Simulation summary

Task: estimate the r²SCAN+U result for FeO6PdPt2 (Cmmm) (at 300 K).
Answer: lattice contribution to the thermal conductivity along a within one grain of size 100 nm 12 W/m-K, phonon thermal conductivity in the b direction inside one 100 nm grain 10 W/m-K and c-axis κph within one 100 nm crystallite 23 W/m-K

Task: estimate the r²SCAN+U result for AsFeNi2O6 (R3) (at 600 K).
Answer: lattice contribution to the thermal conductivity along a within one grain of size 100 nm 4.9 W/m-K, phonon thermal conductivity in the b direction inside one 100 nm grain 4.9 W/m-K and c-axis κph within one 100 nm crystallite 4.5 W/m-K

Q: What does DFT-r2SCAN give for Ba3P3N7 (P2/c) (at 600 K)?
A: The lattice contribution to the thermal conductivity along a within one grain of size 100 nm is 2.4 W/m-K, the phonon thermal conductivity in the b direction inside one 100 nm grain is 1.3 W/m-K and the c-axis κph within one 100 nm crystallite is 3.6 W/m-K.

Task: estimate the DFT-r2SCAN result for Ba3SrMg2Si4O14 (Cm) (at 300 K).
Answer: lattice contribution to the thermal conductivity along a within one grain of size 100 nm 2.2 W/m-K, phonon thermal conductivity in the b direction inside one 100 nm grain 2.2 W/m-K and c-axis κph within one 100 nm crystallite 1.5 W/m-K

Task: estimate the DFT-r2SCAN result for erbium oxyselenide (Er2O2Se) (P-3m1) (at 300 K).
Answer: lattice contribution to the thermal conductivity along a within one grain of size 100 nm 11 W/m-K, phonon thermal conductivity in the b direction inside one 100 nm grain 11 W/m-K and c-axis κph within one 100 nm crystallite 6.2 W/m-K

Task: estimate the r²SCAN+U result for AsNiO6Rh (P-31c) (at 600 K).
Answer: lattice contribution to the thermal conductivity along a within one grain of size 100 nm 5.6 W/m-K, phonon thermal conductivity in the b direction inside one 100 nm grain 5.6 W/m-K and c-axis κph within one 100 nm crystallite 3.2 W/m-K

Q: What does DFT-r2SCAN give for Ba3Ge6N2O12 (P-3) (at 300 K)?
A: The lattice contribution to the thermal conductivity along a within one grain of size 100 nm is 1.7 W/m-K, the phonon thermal conductivity in the b direction inside one 100 nm grain is 1.7 W/m-K and the c-axis κph within one 100 nm crystallite is 0.93 W/m-K.

Task: estimate the DFT-r2SCAN result for AsO4V (P2_1/c) (at 300 K).
Answer: lattice contribution to the thermal conductivity along a within one grain of size 100 nm 1.9 W/m-K, phonon thermal conductivity in the b direction inside one 100 nm grain 1.6 W/m-K and c-axis κph within one 100 nm crystallite 1.1 W/m-K

Task: estimate the DFT-r2SCAN result for CoNa2S2 (Ibam) (at 300 K).
Answer: lattice contribution to the thermal conductivity along a within one grain of size 100 nm 1.6 W/m-K, phonon thermal conductivity in the b direction inside one 100 nm grain 1.0 W/m-K and c-axis κph within one 100 nm crystallite 1.5 W/m-K

Q: What does DFT-r2SCAN give for Al2MoO6 (P42/mnm) (at 300 K)?
A: The lattice contribution to the thermal conductivity along a within one grain of size 100 nm is 8.2 W/m-K, the phonon thermal conductivity in the b direction inside one 100 nm grain is 8.2 W/m-K and the c-axis κph within one 100 nm crystallite is 6.3 W/m-K.

Q: What does DFT-r2SCAN give for Ba4GaO8Sb (Cmmm) (at 600 K)?
A: The lattice contribution to the thermal conductivity along a within one grain of size 100 nm is 1.8 W/m-K, the phonon thermal conductivity in the b direction inside one 100 nm grain is 1.5 W/m-K and the c-axis κph within one 100 nm crystallite is 1.8 W/m-K.

Q: What does r²SCAN+U give for In2NiO6Sn (R3) (at 300 K)?
A: The lattice contribution to the thermal conductivity along a within one grain of size 100 nm is 5.9 W/m-K, the phonon thermal conductivity in the b direction inside one 100 nm grain is 5.9 W/m-K and the c-axis κph within one 100 nm crystallite is 5.5 W/m-K.